r²SCAN with HSE06 band edges gives a substitutional F impurity at the O site (FO) in Na₃SbO₃ (I4̄3m) a zero phonon line (electron capture at charge +1) of 2.19 eV, a relaxation energy (electron capture at charge +1) of 1.10 eV, a mean phonon energy (electron capture at charge +1) of 38 meV, a lower bound on the Huang Rhys factor (electron capture at charge +1) of 29.2, a classical barrier to nonradiative capture (electron capture at charge +1) of 0.27 eV and an emission peak if radiative (electron capture at charge +1) of 1.09 eV.

r²SCAN+rVV10 with HSE06 band edges gives interstitial H in GeSb2Te4 (R3m) (in the growth that favours it most) (remark: further charges may be stable) a formation energy with Fermi level in mid gap of 1.46 eV.

RPA+ on HSE06's orbitals predicts that La hopping between interstitial positions in ordered zinc blende InGaAs₂ (triply positive) (remark: The program warned of gap_may_close) has a migration barrier (within the (0 0 1) plane) of 0.78 eV.

HSE predicts that a C–Ti defect pair (CAl–TiAl) in α-Al₂O₃ (remark: C_Al–Ti_Al(-3) has rearranged away from the named sites) has a net spin moment (charge -3) of 1 μB.

r²SCAN predicts that the (100) surface of La3Co2Zn2 (C2/m) (ending in half a plane of Co over half a plane of La and Zn) has a work function of 3.12 eV.

r²SCAN+rVV10 gives C₁₂H₈Hg₂I₄N₆(100) (P1̄) (top layer I, then H, CH, CH, C, N and Hg, from the bulk band edges) an ionization potential of 6.37 eV.

r²SCAN+rVV10 gives BaSn₂Sb₂ (R3̄m) a calculated band gap of 0.00 eV.

r²SCAN gives LaPtZn₃(110) (Cmcm) (top layer Zn, then La) a tensile surface stress averaged over directions of 1.3 N/m.

r²SCAN+rVV10 with HSE06 band edges gives Cl on Se's site in Na3SiSe4 (P21/c) (site 4e at 0.34 0.23 0.44, in the growth that favours it most) (remark: further charges may be stable) a formation energy with Fermi level at valence band top (charge +1) of 0.13 eV.

r²SCAN with HSE06 band edges predicts that a substitutional Cl impurity at the O site (ClO) in Zn₂As₂O₇ (C2/c) (8f (0.05, 0.35, 0.44)) has a zero phonon line (hole capture at charge -1) of 2.55 eV, a relaxation energy (hole capture at charge -1) of 1.37 eV, an emission peak if radiative (hole capture at charge -1) of 1.17 eV and an emission width at 300 K (hole capture at charge -1) of 0.66 eV.

r²SCAN+rVV10 with HSE06 band edges gives a missing Ca atom (VCa) in SrCaTeSe (R3m) (growth conditions giving the lowest defect formation energy) a formation energy with Fermi level at valence band top (charge +2) of 1.66 eV, a formation energy with Fermi level at valence band top (charge -1) of 2.53 eV and a formation energy with Fermi level at valence band top (charge -2) of 3.34 eV.

r²SCAN predicts that a random alloy of Ga0.933As0.067P (F-43m) has a mean nearest neighbour distances (Ga–P) of 2.36 Å and a mean nearest neighbour distances (As–P) of 2.47 Å.